First-principles data

Task: estimate the r2SCAN meta-GGA result for Au2In in Cmcm (on the lattice of Li2In).
Answer: calculated bandgap 0.00 eV

Q: What does HSE06+D3(BJ) give for AgGaP2S6 in C2?
A: The electron effective mass m* is 0.37 mₑ.

Task: estimate the r2SCAN meta-GGA result for Ti2In in P63/mmc.
Answer: N(E) within ~0.2 eV of E_F 1.190 states/eV per atom, unscreened plasma energy averaged over polarisation directions 3.260 eV, intraband plasma energy for polarisation parallel to the basal plane 2.489 eV, c-axis unscreened plasma energy 4.415 eV, directionally averaged resistivity–mean free path product 11.64 10⁻¹⁶ Ω m² and basal-plane ρλ 17.75 10⁻¹⁶ Ω m²

Q: What does r²SCAN+rVV10+SOC give for NaCuInGaTe4 in I-4?
A: The atomic volume is 31.7 Å^3/atom.